| compound | symmetry | functional | longest Na–neighbour distance in the first coordination sphere [Å] |
|---|---|---|---|
| Na2FBr | Pmmn | GGA-PBE | 2.496 |